Computed values

Compound & Space group & Theory & Remark & Result \\
\hline
triclinic Al$_{7}$Sc$_{8}$CuF$_{48}$ & P$\bar{1}$, triclinic & r²SCAN & the magnetic order is undecided & net spin moment 0.03 μ_B/atom \\
BaAgTeF & P4/nmm & r2SCAN+rVV10 & - & volume per atom 24.5 Å³ per atom \\
D022 Al$_{3}$Ti & - & derived from r2SCAN, and from the RPA on the lowest face (on RPBE's orbitals, with r2SCAN's relaxation) & - & shear modulus × atomic spacing / surface energy (RPA) 14.7 \\
Zr4TaN4 & I4/m & r2SCAN+rVV10 & - & formation energy from the elements -1.74 eV/atom \\